crystal & symmetry & system & functional & remark & specific surface energy [J/m²] \\
\hline
C$_3$N$_2$TaTi$_4$ & I4/mmm & (001) slab & r2SCAN meta-GGA & - & 1.4 \\
LuInF6 & R-3 & (10-14) surface & r2SCAN meta-GGA & - & 0.9 \\
Al$_6$Os$_4$SiZn & P1 & (101) slab & r2SCAN meta-GGA & may be polar & 2.2 \\
Ga$_2$MgN$_4$Si & I$\bar{4}$2m & (101) slab & r2SCAN meta-GGA & - & 2.6 \\